At the SOGGA level, iridium monoboride(11-20) surface [P-6m2, #187] (7.5 Å film) shows a surface formation energy of 2.76 J m⁻².
At the r2SCAN level, intermetallic SrInSn4(010) surface [Immm, #71] (7.0 Å film) (remark: doubtful: it includes the strain energy of another functional's geometry) shows a surface formation energy of 0.61 J m⁻².
According to r2SCAN, intermetallic NiCu2Al(100) surface [I4/mmm, #139] (7.0 Å film) has a surface formation energy of 1.96 J m⁻².
According to r²SCAN+rVV10, the (100) surface of Sc5Al3 [I4/mmm] (10.9 Å film) has a surface formation energy of 1.46 J m⁻².
According to AM05, intermetallic TiTaW2(110) surface [F-43m, #216] (4.5 Å film) (remark: doubtful: it includes the strain energy of another functional's geometry) has a surface formation energy of 2.96 J m⁻².
According to PBEsol, the (10-10) surface of Ca6AuSb2 [P-62m] (14.2 Å film) has a surface formation energy of 0.60 J m⁻².
According to r2SCAN, the (110) surface of Sc2MoMn [P4mm] (4.3 Å film) has a surface formation energy of 1.65 J m⁻².
At the mBEEF level, the (110) surface of MgPtPdAl [F-43m] (4.4 Å film) (remark: doubtful: it includes the strain energy of another functional's geometry) shows a surface formation energy of 1.27 J m⁻².
According to MACE-MPA-0 (machine-learned potential), intermetallic Sr4ZnIn3(110) surface [P4/mmm, #123] (11.1 Å film) has a surface formation energy of 0.44 J m⁻².
According to PET-MAD-S 1.6 (machine-learned potential), Zn3SSe2(100) surface [I-4m2, #119] (5.9 Å film) has a surface formation energy of 0.50 J m⁻².
At the PBEsol level, the (11-20) surface of BaCa2Mg2In2 [R-3m] (12.7 Å film) shows a surface formation energy of 0.75 J m⁻².
At the WC level, intermetallic LaTi2Rh2(100) surface [I4/mmm, #139] (8.5 Å film) (remark: doubtful: it includes the strain energy of another functional's geometry) shows a surface formation energy of 1.74 J m⁻².
At the r2SCAN level, intermetallic Pt4NiAu(110) surface [P4/mmm, #123] (7.8 Å film) shows a surface formation energy of 1.96 J m⁻².
According to HSE12s, intermetallic Ru4Ir4Ni(110) surface [I4/mmm, #139] (11.3 Å film) (remark: doubtful: it includes the strain energy of another functional's geometry) has a surface formation energy of 3.76 J m⁻².
At the HSE06 level, AgHS(110) surface [Ama2, #40] (8.6 Å film) shows a surface formation energy of 0.11 J m⁻².
At the r2SCAN level, the (100) surface plane of Ag2CuSnSe4 (silver copper tin selenide) [I-4, #82] (8.8 Å film) shows a surface formation energy of 0.52 J m⁻².
According to PET-MAD-S 1.6 (machine-learned potential), intermetallic TaMo(100) surface [C2/m, #12] (11.9 Å film) has a surface formation energy of 3.11 J m⁻².
At the HISS level, the (10-10) surface of Fe2Co3Ge [P-3m1] (10.3 Å film) (remark: doubtful: it includes the strain energy of another functional's geometry) shows a surface formation energy of 2.65 J m⁻².
At the HSE06 level, the (11-20) surface of Zr2S [P-3m1] (7.0 Å film) (remark: doubtful: it includes the strain energy of another functional's geometry) shows a surface formation energy of 1.78 J m⁻².
According to SevenNet-l3i5 (machine-learned potential), the (11-20) surface of In3GaAsSb3 [R3m] (6.7 Å film) has a surface formation energy of 0.33 J m⁻².
According to r2SCAN, Sc4SiTe3(100) surface [I4/mmm, #139] (11.4 Å film) has a surface formation energy of 0.44 J m⁻².
According to LDA, MnP-type iridium monosilicide(010) surface [Pnma, #62] (6.5 Å film) (remark: doubtful: it includes the strain energy of another functional's geometry) has a surface formation energy of 2.38 J m⁻².
At the MACE-MPA-0 (machine-learned potential) level, intermetallic Pd6InBi2(10-10) surface [P-62m, #189] (13.0 Å film) shows a surface formation energy of 0.87 J m⁻².
According to LDA, the (100) surface plane of Ba2AuSe (barium gold selenide) [Pmmn, #59] (9.1 Å film) (remark: doubtful: it includes the strain energy of another functional's geometry) has a surface formation energy of 0.71 J m⁻².